formula & space group & case & method & calculated maximum gap around the Fermi energy [eV] & calculated energy gap between occupied and unoccupied states [eV] \\
\hline
Ga2AlAs3 & P3m1 & Bi substituting for As (site 5 of 6), 4.17% Bi & HSE06@PBE & 1.154 & 1.154 \\